[r2SCAN meta-GGA] Sr3NbFe2S9 (P-3m1): N(E) within ~0.4 eV of EF = 0.424 states/eV per atom, spin polarisation near the Fermi level = -28.75 %, largest atomic spin magnetic moment = 3.380 Bohr magnetons
[TASK] Y6Ir3CoNi2Zn3 (No. 44), uniaxial [001] strain of -2.25%: N(E) within ~0.4 eV of EF = 0.582 states/eV per atom
[SOGGA11] Cu2ZnGeSTe3 (No. 38) (remark: doubtful: it relaxed to a cell whose proportions differ from the given one's by over 8%): N(E) within ~0.4 eV of EF = 0.367 states/eV per atom
[r²SCAN+rVV10] WMo2O8 (P-3m1), +3% biaxial strain in the (001) plane: N(E) within ~0.4 eV of EF = 0.311 states/eV per atom, energy relative to the unstrained structure = 11.63 meV per atom, average in-plane normal stress (+ tensile, − compressive) = 3.536 GPa
[r²SCAN+rVV10] Ti7Ni6 (No. 166): N(E) within ~0.4 eV of EF = 1.144 states/eV per atom
[r²SCAN-L] Si5S6 (No. 12): N(E) within ~0.4 eV of EF = 0.299 states/eV per atom
[rVV10] Pb7SiC4 (No. 156), at a pressure of 2 GPa: N(E) within ~0.4 eV of EF = 0.351 states/eV per atom
[r2SCAN meta-GGA] MoWPt4Si6 (Pm): N(E) within ~0.4 eV of EF = 0.200 states/eV per atom
[rev-vdW-DF2] HfZr2TiTe8 (No. 10), at a pressure of 2 GPa: N(E) within ~0.4 eV of EF = 0.383 states/eV per atom
[HSE06 hybrid DFT] In2SnGeGa2Se6 (No. 38), +0.75% isotropic strain within the (001) plane: N(E) within ~0.4 eV of EF = 0.323 states/eV per atom
[DFT (PBEsol)] Cu2Bi2O7 (No. 12): N(E) within ~0.4 eV of EF = 0.450 states/eV per atom
[r²SCAN+rVV10] Co2NiIr2Al5 (No. 1), ordered Cm structure: N(E) within ~0.4 eV of EF = 0.280 states/eV per atom, spin polarisation near the Fermi level = 34.95 %, largest atomic spin magnetic moment = 0.997 Bohr magnetons
[SG4] beta-NbPt3: N(E) within ~0.4 eV of EF = 0.520 states/eV per atom
[HSE06 hybrid DFT] HfTiPt9In (No. 139), at a pressure of 8 GPa: N(E) within ~0.4 eV of EF = 0.301 states/eV per atom
[HSE06 hybrid DFT] NbPd6Cu (No. 38), +3% isotropic strain within the (010) plane: N(E) within ~0.4 eV of EF = 0.459 states/eV per atom, energy relative to the unstrained structure = 23.88 meV per atom, average in-plane normal stress (+ tensile, − compressive) = 8.221 GPa
[HISS] Pd3PtNi6 (Cm), Cm order with 36% unlike pairs: N(E) within ~0.4 eV of EF = 0.256 states/eV per atom, spin polarisation near the Fermi level = -20.60 %, largest atomic spin magnetic moment = 1.387 Bohr magnetons
[r²SCAN-L] Nb2Mn3Au (No. 194): N(E) within ~0.4 eV of EF = 0.992 states/eV per atom
[r2SCAN meta-GGA] Al2TaC2 (No. 12), ordered Immm structure: N(E) within ~0.4 eV of EF = 0.375 states/eV per atom, total energy with respect to the C2/c-ordered phase = 39.64 meV per atom
[HSE06 hybrid DFT] Cd4Sn2SeTe5 (No. 156): N(E) within ~0.4 eV of EF = 0.120 states/eV per atom
[r²SCAN+rVV10] Zr2Ti2Fe2As3 (No. 1): N(E) within ~0.4 eV of EF = 0.602 states/eV per atom
[BEEF-vdW] TaSn3SSe7 (No. 156), +1% isotropic strain within the (0001) plane: N(E) within ~0.4 eV of EF = 0.256 states/eV per atom, energy relative to the unstrained structure = 1.938 meV per atom, average in-plane normal stress (+ tensile, − compressive) = 1.098 GPa
[r2SCAN meta-GGA] TaPt6Pb (No. 38), -1% isotropic strain within the (100) plane: N(E) within ~0.4 eV of EF = 0.491 states/eV per atom, energy relative to the unstrained structure = 2.621 meV per atom, average in-plane normal stress (+ tensile, − compressive) = -2.574 GPa
[optB86b-vdW] Pd2SeS3 (No. 4): N(E) within ~0.4 eV of EF = 0.163 states/eV per atom
[DFT (PBEsol)] D024 TiPt3 (No. 194), +0.5% isotropic strain within the (10-10) plane: N(E) within ~0.4 eV of EF = 0.548 states/eV per atom, energy relative to the unstrained structure = 0.959 meV per atom, average in-plane normal stress (+ tensile, − compressive) = 2.297 GPa